At the r²SCAN level, AlBa2Mg3 (space group R-3m) shows a modulus of rigidity of 16.4 GPa, a Young's modulus (Y) of 40.8 GPa, a Poisson's ratio of 0.24, a ρ of 3.28 g/cm3, a modulus of hydrostatic compression of 26.6 GPa and an AU of 0.03.
At the r²SCAN level, Au6Pd (space group R-3m) shows a Pd 4d electron count per atom (filled states) of 9.5, an EF-referenced center of mass of the occupied Pd 4d partial DOS of -2.18 eV, an Au 5d electron count per atom (filled states) of 9.8 and an EF-referenced center of mass of the occupied Au 5d partial DOS of -4.20 eV.